Bi diffusion along the Σ5 (210)[001] symmetric tilt grain boundary in fcc Ir | PBEsol (remark: the same calculation in r2SCAN missed its lab check) | energy barrier for migration along [001] of the pair formed by Bi on an Ir site and an Ir vacancy: 3.35 eV | energy barrier for migration along [1-20] of the pair formed by Bi on an Ir site and an Ir vacancy: 3.74 eV | E_m^[001] (Bi interstitial/interstitialcy): 2.47 eV | E_m^[1-20] (Bi interstitial/interstitialcy): 2.61 eV